Calculations on an O atom (bonded to 3 In; 3.27 Å from the defect) at interstitial H (charge -1; as H on metal; nearest metals In at 1.7 Å, In at 2.0 Å, In at 3.0 Å, In at 3.1 Å and In at 3.1 Å) in In2O3 (amorphous) with r2SCAN (remark: such values missed their lab check; a learned potential made the glass; usually not the lowest form at this charge; includes a lasting rearrangement of the glass) yield a nuclear quadrupole coupling constant C_Q of ¹⁷O of 3.75 MHz and an electric-field-gradient (EFG) asymmetry η of 0.47. With HSE06 on r2SCAN geometries, we obtain for an O atom (bonded to 1 In, 1 Ga and 1 Zn; to 2 In, 1 Ga and 1 Zn without the defect; 3.13 Å from the defect) at an O vacancy (charge +2; the missing O was bonded to 1 Ga and 2 Zn; nearest metals Ga at 2.0 Å, Zn at 2.1 Å, Zn at 2.7 Å, Ga at 3.1 Å and Ga at 3.1 Å) in amorphous InGaZnO4 cooled from the melt at 3 K/ps (remark: such values missed their lab check; a learned potential made the glass; the structure isn't a minimum in HSE06; includes a lasting rearrangement of the glass) a nuclear quadrupole coupling constant C_Q of ¹⁷O of -4.24 MHz. Calculations on an O atom (bonded to 3 In at 2.09 to 2.14 Å) in amorphous InGaZnO_x (In/Ga/Zn molar ratio 2/1/1) (quenched, defect-free, sample ID 6) with HSE06 on r2SCAN geometries (remark: such values missed their lab check; a learned potential made the glass) yield a nuclear quadrupole coupling constant C_Q of ¹⁷O of 4.03 MHz. Calculations on an O atom (bonded to 1 In and 2 Ga; 2.74 Å from the defect) at an O vacancy holding one H (charge -1; as H on metal; the missing O was bonded to 1 In and 2 Ga; nearest metals Ga at 1.8 Å, In at 2.0 Å, Ga at 2.7 Å, Ga at 3.0 Å and Ga at 3.5 Å) in amorphous InGaO_x (In/Ga = 3/1) with LAK on r2SCAN geometries (remark: such values missed their lab check; a learned potential made the glass; it may ionize in a larger cell; metals trap two of the electrons, and in HSE06 such forms are almost never as stable as charge +1) yield a nuclear quadrupole coupling constant C_Q of ¹⁷O of 5.51 MHz. With LAK on r2SCAN geometries, we obtain for an O atom (bonded to 4 In at 2.10 to 2.32 Å) in amorphous In-Ga-Zn oxide (In:Ga:Zn = 3:1:2) (defect-free, quenched sample 7) (remark: such values missed their lab check; a learned potential made the glass; the sign means little, as η is near 1) a nuclear quadrupole coupling constant C_Q of ¹⁷O of -1.67 MHz. Calculations on an O atom (bonded to 2 In and 1 Ga at 1.82 to 2.15 Å) in amorphous InGaZnO_x (In/Ga/Zn molar ratio 2/1/3) (quenched, defect-free, sample ID 1) with HSE06 on r2SCAN geometries (remark: such values missed their lab check; a learned potential made the glass) yield a nuclear quadrupole coupling constant C_Q of ¹⁷O of 5.77 MHz. With HSE06 on r2SCAN geometries, we obtain for an O atom (bonded to 3 Ga; to 4 Ga without the defect; 2.28 Å from the defect) at an O vacancy (charge 0; the missing O was bonded to 3 Ga; nearest metals Ga at 1.5 Å, Ga at 1.9 Å, Ga at 2.5 Å, Ga at 3.1 Å and Ga at 3.5 Å) in amorphous GaZnO_x (Ga/Zn = 5/1) (remark: such values missed their lab check; a learned potential made the glass) a nuclear quadrupole coupling constant C_Q of ¹⁷O of 5.17 MHz. Calculations on an O atom (bonded to 1 Ga and 2 Zn; 2.83 Å from the defect) at interstitial H (charge -1; as H on metal; nearest metals Zn at 1.7 Å, Zn at 1.8 Å, Zn at 2.6 Å, Zn at 3.3 Å and Zn at 3.3 Å) in amorphous GaZnO_x (Ga/Zn = 1/5) with r2SCAN (remark: such values missed their lab check; a learned potential made the glass; usually not the lowest form at this charge) yield a nuclear quadrupole coupling constant C_Q of ¹⁷O of -4.56 MHz and an electric-field-gradient (EFG) asymmetry η of 0.87.